Simulation summary

W$_2$Nb$_5$ (space group R-3m, no. 166)
functional: PBEsol
lowest zone-center optical phonon frequency (negative if imaginary): 127.9 cm-1